Computed values

crystal	space group	system	method	substitutional energy [eV]
Ti3VC2	P63/mmc	Mn substituting for V, 1 in 8	GGA-PBEsol	-0.35
Cd6S2Se3Te	Cm	P(Se) center (site 2 of 3), 1 in every 9 substituted	vdW-DF3-opt2	1.79
hexagonal ZrO	-	Re(Zr) center (3-fold site), 1 in every 18 substituted	r2SCAN+rVV10	6.07
Rh2PtNi	P4/mmm	Li(Ni) center, 1 in every 8 substituted	GGA-PBEsol	-0.51